ZnGaSbTe (R3m); HSE06; calculated band gap: 1.31 eV
BO5ScTi (Cc); r2SCAN; formation energy: -3.26 eV/atom